Computed values

rhombohedral TiHfMg2O6 (R3, rhombohedral) | r²SCAN (remark: doubtful) | me* 5.18 m_0
orthorhombic Al4ScAs3Se3 (Pmm2, orthorhombic) | r²SCAN (remark: doubtful) | me* 0.65 m_0
SrRhO6At (P312) | r²SCAN | me* 1.63 m_0
monoclinic Si3GeS4 (Cm, monoclinic) | HSE06+D3(BJ) | me* 0.28 m_0
monoclinic MgBa2B2S6 (C2/m, monoclinic) | MGGAC | me* 0.79 m_0
tetragonal Na4Rb2Cs2SeS3 (I4mm, tetragonal) | r²SCAN | me* 0.29 m_0
PbSnTe2 (Amm2) | rSCAN | me* 0.19 m_0
triclinic Ga2AlSe3 (P-1, triclinic) | r2SCAN+D3(BJ) (remark: doubtful) | me* 0.45 m_0
tetragonal SnZnCs2Te4 (I-42m, tetragonal) | LDA | me* 0.42 m_0
rhombohedral PbSnAlNaO6 (R3, rhombohedral) | HSE06 | me* 0.28 m_0
monoclinic Sn2ZrHf2S10 (Cm, monoclinic) | r2SCAN+D3(BJ) | me* 0.55 m_0
tetragonal AuRbS2 (P4/mbm, tetragonal) | optB88-vdW | me* 0.66 m_0
tetragonal Y2SiGeO7 (P43, tetragonal) | r²SCAN | me* 0.54 m_0
orthorhombic Ca3SiS (Imma, orthorhombic) | GGA-PBEsol | me* 0.69 m_0
La4SiGeBr4 (P2/m) | r2SCAN+D3(BJ) (remark: doubtful) | me* 0.42 m_0
monoclinic Ga5InSe5S (Cm, monoclinic), sheet, 2-layer | r2SCAN+D3(BJ)-ATM | me* 0.17 m_0
Li2GeO3 (Imm2) | HSE06 | me* 0.47 m_0
In2Al3GaAs4Sb2 (P1) | r2SCAN+rVV10 | me* 0.08 m_0
YAgSSe (P21) | GGA-PBEsol | me* 0.39 m_0
monoclinic Ga6In2Se7S (Cm, monoclinic) | r2SCAN+D3(BJ) | me* 0.16 m_0
Cd3ZnTe2Se2 (C2) | vdW-DF-cx | me* 0.06 m_0
triclinic Sn2SSe3 (P-1, triclinic) | r2SCAN+D3(BJ) (remark: doubtful) | me* 0.35 m_0
BaMgS2 (Pnma) | HISS+SOC | me* 0.48 m_0
orthorhombic GaCdNO (Pca21, orthorhombic) | LDA | me* 0.11 m_0